Calculated properties

Crystal & Symmetry & Case & Functional & Relative coherence contribution to the lattice thermal conductivity at room temperature (BTE, machine-learned potential) [%] & Four-phonon scattering fraction for heat-carrying phonons at room temperature (BTE, MLIP) [%] & MLIP-BTE mean free path Λ_50 at 50% thermal conductivity accumulation at room temperature [nm] & Lattice thermal conductivity κ_a at room temperature (Boltzmann transport, ML potential) [W/mK] & Lattice thermal conductivity κ_b at room temperature from BTE calculations with an ML potential [W/mK] & κ_L along c at room temperature (MLIP-BTE) [W/mK] \\
\hline
Mg2TeSe & P-4m2 & temperature: 300 & Boltzmann equation in PET-MAD, on a structure that the potential relaxed and DFT didn't & 0.37 & 15.6 & 100.6 & 15.47 & 15.47 & 13.21 \\
Al2Ge3O9 & P2/m & temperature: 300 & Boltzmann equation in PET-MAD, on a structure that the potential relaxed and DFT didn't & 2.68 & 6.7 & 20.6 & 7.47 & 29.43 & 11.63 \\
IrSiP & Pmn2_1 & temperature: 300 & Boltzmann equation in PET-MAD, on a structure that the potential relaxed and DFT didn't & 0.16 & 2.7 & 133.9 & 32.55 & 33.69 & 39.11 \\
Mg2CdZnSb8 & C222 & temperature: 300 & Boltzmann equation in PET-MAD, on a structure that the potential relaxed and DFT didn't & 4.60 & 13.4 & 45.8 & 1.42 & 1.99 & 2.09 \\
Pt2ZrO4 & I4_1/a & temperature: 300, grain: 50 & Boltzmann equation in PET-MAD, on a structure that the potential relaxed and DFT didn't & 1.96 & 3.0 & 70.0 & 15.95 & 15.95 & 11.82 \\
PbPoO3 & P41 & temperature: 300 & Boltzmann equation in PET-MAD, on a structure that the potential relaxed and DFT didn't & 37.78 & 13.1 & 9.5 & 0.88 & 0.88 & 0.99 \\
ScAlO3 & Pnma & temperature: 300 & Boltzmann equation in PET-MAD, on a structure that the potential relaxed and DFT didn't & 5.85 & 4.9 & 38.1 & 11.50 & 11.11 & 13.05 \\
Sn3TeSe2 & P2_1/c & temperature: 300 & Boltzmann equation in PET-MAD, on a structure that the potential relaxed and DFT didn't & 10.31 & 10.9 & 13.6 & 1.43 & 0.44 & 1.40 \\
CdAl2SnSb4 & I-4 & temperature: 300 & Boltzmann equation in PET-MAD, on a structure that the potential relaxed and DFT didn't & 0.51 & 16.4 & 361.7 & 11.09 & 11.09 & 9.59 \\
Sc2NiCuSnSb & Pmm2 & temperature: 300 & Boltzmann equation in PET-MAD, on a structure that the potential relaxed and DFT didn't & 1.05 & 5.8 & 43.6 & 8.07 & 7.59 & 7.33 \\
PtIrSiPS2 & P2_1 & temperature: 300 & Boltzmann equation in PET-MAD, on a structure that the potential relaxed and DFT didn't & 0.12 & 4.0 & 222.0 & 37.87 & 39.21 & 38.66 \\
GaTaO4 & I4_1md & temperature: 300 & Boltzmann equation in PET-MAD, on a structure that the potential relaxed and DFT didn't & 7.75 & 6.1 & 18.5 & 6.89 & 6.89 & 9.30 \\
ZnGeN2 & Pna21 & temperature: 300 & Boltzmann equation in PET-MAD, on a structure that the potential relaxed and DFT didn't & 0.40 & 3.5 & 451.0 & 66.56 & 63.39 & 70.65 \\
LiCaN & P2_13 & temperature: 300 & Boltzmann equation in PET-MAD, on a structure that the potential relaxed and DFT didn't & 5.83 & 3.0 & 26.3 & 6.13 & 6.13 & 6.13 \\
Na3AgMgTeO6 & C2 & temperature: 300 & Boltzmann equation in PET-MAD, on a structure that the potential relaxed and DFT didn't & 14.57 & 9.3 & 6.6 & 2.78 & 1.86 & 2.27 \\
RhVO4 & Cmcm & temperature: 300, grain: 50 & Boltzmann equation in PET-MAD, on a structure that the potential relaxed and DFT didn't & 0.63 & 4.6 & 101.1 & 24.30 & 22.46 & 33.56 \\
Al3Ge2Sb3 & R3m & temperature: 300 & Boltzmann equation in PET-MAD, on a structure that the potential relaxed and DFT didn't & 0.26 & 16.5 & 292.0 & 27.33 & 27.33 & 24.69 \\
cubic antiperovskite K3OI & - & temperature: 300 & Boltzmann equation in PET-MAD, on a structure that the potential relaxed and DFT didn't & 13.00 & 28.0 & 4.1 & 0.90 & 0.90 & 0.90 \\
MgGeN2 & Pna2_1 & temperature: 300 & Boltzmann equation in PET-MAD, on a structure that the potential relaxed and DFT didn't & 0.40 & 1.8 & 244.7 & 62.00 & 60.34 & 68.07 \\
AgCu3O2 & I4_132 & temperature: 300 & Boltzmann equation in PET-MAD, on a structure that the potential relaxed and DFT didn't & 30.37 & 18.6 & 3.5 & 1.59 & 1.59 & 1.59 \\
Ruddlesden-Popper Ba2SnO4 & I4/mmm & temperature: 300 & Boltzmann equation in PET-MAD, on a structure that the potential relaxed and DFT didn't & 3.00 & 8.0 & 29.9 & 6.96 & 6.96 & 5.47 \\
MgZn2O3 & I-4m2 & temperature: 300 & Boltzmann equation in PET-MAD, on a structure that the potential relaxed and DFT didn't & 0.57 & 7.1 & 129.8 & 40.06 & 40.06 & 27.39 \\
Ag2MgSnTe4 & I-4 & temperature: 300 & Boltzmann equation in PET-MAD, on a structure that the potential relaxed and DFT didn't & 5.49 & 24.8 & 66.3 & 1.31 & 1.31 & 1.23 \\
YAl(BO3)2 & R-3 & temperature: 300, grain: 20 & Boltzmann equation in PET-MAD, on a structure that the potential relaxed and DFT didn't & 5.02 & 3.5 & 35.2 & 9.22 & 9.22 & 8.75 \\